DFT results

crystal, symmetry, theory, remark, alloy formation enthalpy from the P-62m parent compounds Mg3Y3Ir2Au and Mg3Lu3Ir2Au [meV per atom]
AuIr2Lu2YMg3, Amm2, optB88-vdW, doubtful: it includes the strain energy of another functional's geometry, 0.232